1. FeTiO3 (iron(II) titanate) (R-3), using the FeNiO3 cell parameters: PBE avg. NN distance r_NN 1.873 Å, average nearest-neighbor distance at the 6-coordinate Ti site 1.935 Å